Task: estimate the PBEsol result for the band of the antisymmetric N-C stretch of CH3 bonded to N (mixed with the rock of CH3 bonded to N; bend of OH bonded to Si; the lower in wavenumber of 2 such; one mode per cell) at the reacting site before the step O-Hf(C5H5)(NMe2)2* → O-HfH(C5H5)(NMe2)* + MeN=CH2 (earlier: HfCp(NMe2)3 binds at O-H and loses NMe2 as HNMe2) on α-cristobalite SiO2(101) with a single-silanol density of 4.9 nm⁻² (cell covering 1.6 square nanometres).
Answer: mean length of the stretching bonds 1.463 Å

Q: What does PBEsol give for the band of the symmetric As-H stretch of AsH2 bonded to Ge (one mode per cell) at the reacting site after the step AsH3(g) → AsH2* + H* (at the two atoms of one dimer (bare Ge and bare Ge)) on otherwise H-covered Si(001)-2×1 (2.4 nm² cell) (remark: the product may have lower forms)?
A: The mean length of the stretching bonds is 1.535 Å.